First-principles data

| Crystal | Case | Method | Remark | Result |
|---|---|---|---|---|
| Zr(OtBu)4 adsorbed on hydroxylated α-Al2O3(0001), with 15.3 bridging OH per nm² | coverage 0.73 per nm², intact | ωB97M-V//r²SCAN+rVV10 | not checked against measurements | E<sub>slab</sub>+ads − E<sub>slab</sub> − E<sub>ads</sub>,free -1.21 eV |
| Ge<sub>2</sub>H<sub>6</sub>/α-cristobalite SiO<sub>2</sub>(101), single-silanol density 4.9 nm⁻² | molecular adsorbate, areal density 0.61 nm⁻² | HSE06-D3//r²SCAN+rVV10 | the same calculation in r2SCAN+rVV10 missed its lab check | E<sub>slab</sub>+ads − E<sub>slab</sub> − E<sub>ads</sub>,free -0.46 eV |
| CO* on Ir(111) | - | RPBE//rev-vdW-DF2 | the same calculation in rev-vdW-DF2 missed its lab check | chemisorption or physisorption energy (negative if bound) -1.80 eV; E<sub>form</sub> (ref. CH<sub>4</sub>(g), H<sub>2</sub>O(g), H<sub>2</sub>(g)) 0.92 eV |
| CH<sub>2</sub> adsorbed on Ru(0001)-(2×2)-O with 0.25 ML O in hcp hollows | molecular adsorbate, areal density 0.99 nm⁻² | r²SCAN+rVV10 | not checked against measurements | E<sub>slab</sub>+ads − E<sub>slab</sub> − E<sub>ads</sub>,free -4.27 eV |
| 3-hexyne adsorbed on 4H-SiC(0001), with one OH on each top Si atom | molecular adsorbate, areal density 1.02 nm⁻² | RPBE-D3//r²SCAN+rVV10 | not checked against measurements; an idealized termination | E<sub>slab</sub>+ads − E<sub>slab</sub> − E<sub>ads</sub>,free -0.50 eV |
| SiF<sub>4</sub> precursor or reactant on an unpassivated monoclinic HfO<sub>2</sub>(-111) surface | molecular adsorbate, areal density 0.76 nm⁻² | rev-vdW-DF2//r²SCAN+rVV10 | not checked against measurements; at best metastable, as a reacted form is lower in r2SCAN+rVV10 | E<sub>slab</sub>+ads − E<sub>slab</sub> − E<sub>ads</sub>,free -1.61 eV |
| BHCl<sub>2</sub>* on Mo(321) | - | optB88-vdW//rev-vdW-DF2 | the same calculation in rev-vdW-DF2 missed its lab check; some starts fell apart, so it may be short-lived | chemisorption or physisorption energy (negative if bound) -2.40 eV; E<sub>form</sub> (ref. HCl(g), BH<sub>3</sub>(g), H<sub>2</sub>(g)) -4.19 eV |
| CH4 adsorbed on hydroxylated wurtzite ZnO(0001), with 5.6 bridging OH per nm² | coverage 0.92 per nm², intact | ωB97M-V//r²SCAN+rVV10 | not checked against measurements; the slab has an unscreened polarization field | E<sub>slab</sub>+ads − E<sub>slab</sub> − E<sub>ads</sub>,free -0.24 eV |
| CO on the rutile TiO<sub>2</sub> (110) surface, bare | molecular adsorbate, areal density 0.87 nm⁻² | r²SCAN+rVV10 | depends on the slab's thickness | E<sub>slab</sub>+ads − E<sub>slab</sub> − E<sub>ads</sub>,free -0.57 eV |
| BuSH adsorbed on TiN(111), with a full layer of O in the places of the next N | coverage 1.08 per nm², intact | rev-vdW-DF2 | not checked against measurements; an idealized termination | E<sub>slab</sub>+ads − E<sub>slab</sub> − E<sub>ads</sub>,free -0.54 eV |
| SiMeCl3 adsorbed on Si(100)-(2×1), with one Cl on each dimer atom | molecular adsorbate, areal density 0.85 nm⁻² | rev-vdW-DF2//r²SCAN+rVV10 | not checked against measurements | E<sub>slab</sub>+ads − E<sub>slab</sub> − E<sub>ads</sub>,free -0.28 eV |
| SiH(NMe2)3 adsorbed on β-Si3N4(0001) with 6.0 NH2 and 6.0 NH per nm² | molecular adsorbate, areal density 0.67 nm⁻² | ωB97M-V//r²SCAN+rVV10 | not checked against measurements | E<sub>slab</sub>+ads − E<sub>slab</sub> − E<sub>ads</sub>,free -0.75 eV |
| Mo(N(CH3)2)4 adsorbed on Si-terminated tetragonal MoSi2(112) | - | r²SCAN+rVV10//rev-vdW-DF2 | the same calculation in rev-vdW-DF2 missed its lab check; some starts fell apart, so it may be short-lived | chemisorption or physisorption energy (negative if bound) -1.90 eV; energy of formation from Mo(s), CH<sub>4</sub>(g), NH<sub>3</sub>(g) and H<sub>2</sub>(g) 8.34 eV |
| HfCl4 adsorbed on bare WC(0001), ending in W | coverage 1.14 per nm², intact | vdW-DF2 | the same calculation in r2SCAN+rVV10 missed its lab check; partly dissociated, with a bond stretched by over 18%; at best metastable, as a reacted form is lower in r2SCAN+rVV10 | E<sub>slab</sub>+ads − E<sub>slab</sub> − E<sub>ads</sub>,free -1.22 eV |
| GaEt3 adsorbed on bare Ge(100), with buckled dimers (p(2×2)) | molecular adsorbate, areal density 0.78 nm⁻² | HSE06-D3//r²SCAN+rVV10 | the same calculation in r2SCAN+rVV10 missed its lab check; at best metastable, as a reacted form is lower in r2SCAN+rVV10 | E<sub>slab</sub>+ads − E<sub>slab</sub> − E<sub>ads</sub>,free -1.36 eV |